Calculated properties

When Al on Zn's site next to Li on Zn's site in zinc-blende ZnSe (F-43m) (charge 0, atom: Se with 1 Al at 2.37 Å, 2 Zn at 2.46 Å and 1 Li at 2.51 Å, 2.4 Å from the defect) is calculated with HSE06 ΔSCF on r2SCAN geometries (remark: such values missed their lab check, which had only other elements), the binding-energy shift of the Se 3d photoemission peak from its position in the defect-free material is 0.06 eV.